At the r2SCAN meta-GGA level, Cs2MgFe(CN)6 (space group Fm-3m, No. 225) shows a high-frequency dielectric constant of 2.85, an ε_ion of 5.46, an index of refraction of 1.69, a birefringence of 0.000, a reflectance in the transparent region below the gap of 0.066 and an electronic part of the polarisability (αel) of 25.5 Å³ per formula unit.